1. amorphous In-Ga-Zn oxide (In:Ga:Zn = 2:3:1), O atom (bonded to 1 Ga and 3 Zn at 1.89 to 2.11 Å), defect-free, quenched sample 6: LAK on r2SCAN geometries (remark: such values missed their lab check; a learned potential made the glass) quadrupole coupling C_Q of ¹⁷O 2.39 MHz